First-principles data

HSE06 hybrid DFT predicts that FrNS3 (R3m) (remark: doubtful: the cell may not be fully relaxed) has a calculated smallest direct gap of 0.964 eV.